Simulation summary

## MgCd2ZnTe4 (P-42m)
PBEsol results
remark: doubtful
mean high-frequency relative permittivity: 8.000
orientationally averaged refractive index in the long-wavelength limit: 2.829

## orthorhombic NbO$_{4}$Sc (Cmmm, No. 65), -1.6% axial strain in the [100] direction
HLE16 results
mean high-frequency relative permittivity: 5.657
orientationally averaged refractive index in the long-wavelength limit: 2.378